When a surface W atom (bonded to H and 10 W, and to C of the adsorbate; level with the adsorbate-free surface's top heavy atom; one of 3 alike) beside reacted AlEt3 (split into C2H5Al (on W) and 2 × C2H5 (on W)) on bare W(110) slab (coverage 0.88 × 10¹⁴ cm⁻²) is calculated with PBEsol ΔSCF on r2SCAN+rVV10 geometries (remark: its lab check passed, but had no case like this; other products may be lower), the EB(W 4f7/2) (EF = 0, calibrated to one experimental line) is 31.26 eV and the W 4f7/2 binding energy shift relative to the substrate peak is -0.13 eV.